triclinic C6H6AlIO2 (P-1) by rev-vdW-DF2 (remark: doubtful) → me* 4.85 m0
rhombohedral COTe (R3m), under an applied pressure of 0.5 GPa by r2SCAN+D3(BJ) → me* 0.98 m0
tetragonal ZnRh2Hf2 (P4/mbm) by PET-OMat-S (machine-learned potential) → formation enthalpy -0.63 eV/atom
Hf5Pd (Cmmm), +1% uniaxial strain along [100] by r2SCAN meta-GGA → distance from Pd to its farthest first-shell neighbor 2.979 angstrom, average Poisson strain -0.291 %
tetragonal TaNaF6 (P42/mcm) by GLLB-SC (remark: doubtful) → directionally averaged hole effective mass (harmonic mean) 5.771 m0
monoclinic Mo3TiSSe7 (Cm), under an applied pressure of 1 GPa by DFT-LDA → average DOS within approximately ±0.4 eV of the Fermi level 0.365 states/eV per atom
orthorhombic Al3Ga4N2As5 (Imm2) by TASK (remark: doubtful) → directionally averaged hole effective mass (harmonic mean) 0.238 m0
rhombohedral Ti3Y5N8 (R-3m), +0.8% strain applied along the [1-100] axis by N12 → average DOS within approximately ±0.4 eV of the Fermi level 0.284 states/eV per atom, ΔE vs. the undeformed cell 0.734 meV/atom, uniaxial stress (tension positive) 2.619 GPa
Cu2ZnZrSe4 (Ama2) by DFT (PBEsol) → E − E(I-42m ordering) -35.47 meV/atom
hexagonal NiAgBa2Sb2 (P-6m2) by DFT (PBEsol) → average DOS within approximately ±0.2 eV of the Fermi level 0.627 states/eV per atom, spin polarization around the Fermi energy -21.24 %, VRH shear modulus G 24.65 GPa, E_VRH 63.76 GPa, elastic stiffness c11 96.09 GPa, elastic stiffness c12 51.62 GPa
monoclinic InAu5 (P2/m) by HSE06 hybrid DFT → calculated bandgap energy 0.00 eV
tetragonal TiCaO3, +0.75% strain applied along the [110] axis by AM05 (remark: doubtful) → me* 0.74 m0